At the LAK level, tetragonal cesium lithium cadmium sulfide (CsLiCdS₂) [I4̄m2, tetragonal] shows a volume of 26.7 Å^3/atom.